First-principles data

Crystal & Space group & Functional & Result \\
\hline
BaLa3Ti4O12 & P1 & r²SCAN+U & 300 K effective density of valence-band states NV 1.3e+20 cm^-3; E(VB) − E(VB−1) in the spin channel of the valence-band maximum 0.08 eV \\
MoSr3NaO6 & C2/c & r²SCAN+U & 300 K effective density of valence-band states NV 3.4e+20 cm^-3; E(VB) − E(VB−1) in the spin channel of the valence-band maximum 0.00 eV \\
NaV4O10 & P-1 & r²SCAN+U & 300 K effective density of valence-band states NV 6.8e+20 cm^-3; E(VB) − E(VB−1) in the spin channel of the valence-band maximum 0.01 eV; energy spacing ΔE between the α- and β-spin valence-band tops 1.92 eV \\
Co3Rb6Cl14 & P1 & r²SCAN+U+rVV10 & 300 K effective density of valence-band states NV 6.8e+20 cm^-3; E(VB) − E(VB−1) in the spin channel of the valence-band maximum 0.00 eV; energy spacing ΔE between the α- and β-spin valence-band tops 0.29 eV \\
PuUNa2N4 & P2/m & r²SCAN & 300 K effective density of valence-band states NV 1.3e+20 cm^-3; E(VB) − E(VB−1) in the spin channel of the valence-band maximum 0.00 eV; energy spacing ΔE between the α- and β-spin valence-band tops 0.71 eV \\